First-principles data

SiF4 adsorbed on amorphous SiO2 with 4.1 OH per nm², coverage 0.69 per nm², intact by RPBE-D3//r²SCAN+rVV10 (remark: the same calculation in r2SCAN+rVV10 missed its lab check; one small patch, and a learned potential made the glass; the surface is metastable, as it has a lower form) => energy of adsorption, negative when adsorption is favorable -0.40 eV
HfCl4 adsorbed on chlorinated α-Al2O3(0001), with 5.1 terminal Cl and 5.1 bridging OH per nm², coverage 0.73 per nm², intact by ωB97M-V//r²SCAN+rVV10 (remark: not checked against measurements) => energy of adsorption, negative when adsorption is favorable -0.42 eV
SiH2(NHtBu)2 adsorbed on bare Si(100), with buckled dimers (p(2×2)), intact molecule, surface coverage 0.42 nm^-2 by ωB97M-V//r²SCAN+rVV10 (remark: the same calculation in r2SCAN+rVV10 missed its lab check; at best metastable, as a reacted form is lower in r2SCAN+rVV10) => energy of adsorption, negative when adsorption is favorable -2.09 eV
PH3 adsorbed on fluorinated monoclinic HfO2(001), with 7.6 bridging F per nm², coverage 0.95 per nm², intact by RPBE-D3//r²SCAN+rVV10 (remark: not checked against measurements; one of several forms of this termination; the surface is metastable, as it has a lower form) => energy of adsorption, negative when adsorption is favorable -0.70 eV